## K2NiPbN6O12 [Fm-3], P substitutional on N (PN), 1 out of 12
r²SCAN+rVV10 results
total spin moment per cell: 4 μ_B
highest spin moment of any atom: 1.512 μ_B

## TiVCl6 [C2/m], Cd substitutional on vanadium (Cd(V)), 1 out of 4
r²SCAN+D3(BJ) results
total spin moment per cell: 3 μ_B
highest spin moment of any atom: 2.228 μ_B